Computed values

| Crystal | Symmetry | Functional | Bulk modulus [GPa] |
|---|---|---|---|
| tetragonal Pt2CuSn | I4/mmm, #139 | r2SCAN | 195 |
| monoclinic BiSb3S6 | P2_1/m, #11 | r2SCAN+rVV10 | 32 |